At the r2SCAN level, Mg8RhPd2 in C2/m shows an average partial charge on magnesium by Bader partitioning of 1.45 e, an average partial charge on rhodium by Bader partitioning of -4.57 e and an average partial charge on palladium by Bader partitioning of -3.51 e.
According to r2SCAN, La3NbO4S3 in Pna21 has an average partial charge on lanthanum by Bader partitioning of 2.07 e, an average partial charge on niobium by Bader partitioning of 2.64 e, an average partial charge on oxygen by Bader partitioning of -1.26 e and an average partial charge on sulfur by Bader partitioning of -1.26 e.
At the r2SCAN level, LaAu2AlSi in P4/nmm shows an average partial charge on lanthanum by Bader partitioning of 1.62 e, an average partial charge on gold by Bader partitioning of -1.76 e, an average partial charge on aluminum by Bader partitioning of 1.65 e and an average partial charge on silicon by Bader partitioning of 0.25 e.
According to r2SCAN, MgZr2Au3 in P4/mmm has an average partial charge on magnesium by Bader partitioning of 1.60 e, an average partial charge on zirconium by Bader partitioning of 1.52 e and an average partial charge on gold by Bader partitioning of -1.54 e.
At the r²SCAN+rVV10 level, Ho5PdSb2 in Pnma shows an average partial charge on holmium by Bader partitioning of 1.27 e, an average partial charge on palladium by Bader partitioning of -2.48 e and an average partial charge on antimony by Bader partitioning of -1.94 e.
At the r2SCAN level, Ca8CuAu2 in Cm shows an average partial charge on calcium by Bader partitioning of 1.07 e, an average partial charge on copper by Bader partitioning of -2.57 e and an average partial charge on gold by Bader partitioning of -2.98 e.
At the r2SCAN level, Mn2Pd9As in P4/mmm shows an average partial charge on manganese by Bader partitioning of 0.97 e, an average partial charge on palladium by Bader partitioning of -0.24 e and an average partial charge on arsenic by Bader partitioning of 0.18 e.
At the r2SCAN level, Fr2TlGdF6 in Fm-3m shows an average partial charge on francium by Bader partitioning of 0.93 e, an average partial charge on thallium by Bader partitioning of 0.87 e, an average partial charge on gadolinium by Bader partitioning of 2.29 e and an average partial charge on fluorine by Bader partitioning of -0.84 e.
At the r²SCAN+rVV10 level, C7H12O4 in C2 shows an average partial charge on carbon by Bader partitioning of 0.44 e, an average partial charge on hydrogen by Bader partitioning of 0.14 e and an average partial charge on oxygen by Bader partitioning of -1.19 e.
According to r²SCAN+rVV10, indium monotelluride in P4/m has an average partial charge on indium by Bader partitioning of 0.59 e and an average partial charge on tellurium by Bader partitioning of -0.59 e.
According to r2SCAN, magnesium metavanadate in Amm2 has an average partial charge on magnesium by Bader partitioning of 1.78 e, an average partial charge on vanadium by Bader partitioning of 2.30 e and an average partial charge on oxygen by Bader partitioning of -1.06 e.
According to r2SCAN, Ca5In in C2/m has an average partial charge on indium by Bader partitioning of -2.65 e.
At the r2SCAN level, Sr3Si5 in Fdd2 shows an average partial charge on strontium by Bader partitioning of 1.37 e and an average partial charge on silicon by Bader partitioning of -0.82 e.
At the r2SCAN level, La2Pd3Al4Ge in P-4m2 shows an average partial charge on lanthanum by Bader partitioning of 1.53 e, an average partial charge on palladium by Bader partitioning of -2.35 e, an average partial charge on aluminum by Bader partitioning of 1.37 e and an average partial charge on germanium by Bader partitioning of -1.48 e.
At the r2SCAN level, Ca2Zn3 in Immm shows an average partial charge on calcium by Bader partitioning of 1.31 e and an average partial charge on zinc by Bader partitioning of -0.87 e.
According to r2SCAN, Ca2YAgS4 in P2/m has an average partial charge on silver by Bader partitioning of 0.48 e, an average partial charge on calcium by Bader partitioning of 1.51 e, an average partial charge on yttrium by Bader partitioning of 2.05 e and an average partial charge on sulfur by Bader partitioning of -1.39 e.
According to r2SCAN, ZrPdPtIn in F-43m has an average partial charge on zirconium by Bader partitioning of 1.79 e, an average partial charge on palladium by Bader partitioning of -0.82 e, an average partial charge on platinum by Bader partitioning of -1.47 e and an average partial charge on indium by Bader partitioning of 0.50 e.
According to r2SCAN, Mg9AgIn2 in P4/mmm has an average partial charge on magnesium by Bader partitioning of 1.14 e, an average partial charge on silver by Bader partitioning of -3.64 e and an average partial charge on indium by Bader partitioning of -3.33 e.
According to r2SCAN, Ca6Pd3Cu in P21/m has an average partial charge on calcium by Bader partitioning of 1.26 e, an average partial charge on palladium by Bader partitioning of -2.00 e and an average partial charge on copper by Bader partitioning of -1.52 e.
According to r2SCAN, Sr2PtAgN in P4/mmm has an average partial charge on strontium by Bader partitioning of 1.38 e, an average partial charge on platinum by Bader partitioning of -0.40 e, an average partial charge on silver by Bader partitioning of -1.05 e and an average partial charge on nitrogen by Bader partitioning of -1.30 e.
According to r2SCAN, ZrVAl in P4mm has an average partial charge on zirconium by Bader partitioning of 0.75 e, an average partial charge on vanadium by Bader partitioning of -0.06 e and an average partial charge on aluminum by Bader partitioning of -0.69 e.
According to r2SCAN, Nb2Cr3Ga in R-3m has an average partial charge on niobium by Bader partitioning of 0.70 e, an average partial charge on chromium by Bader partitioning of -0.21 e and an average partial charge on gallium by Bader partitioning of -0.77 e.
At the r2SCAN level, CuAuGe in P4/nmm shows an average partial charge on copper by Bader partitioning of 0.23 e, an average partial charge on gold by Bader partitioning of -0.51 e and an average partial charge on germanium by Bader partitioning of 0.29 e.
At the r²SCAN+rVV10 level, KScSiSe4 in P21/m shows an average partial charge on potassium by Bader partitioning of 0.84 e, an average partial charge on scandium by Bader partitioning of 1.82 e, an average partial charge on silicon by Bader partitioning of 2.30 e and an average partial charge on selenium by Bader partitioning of -1.24 e.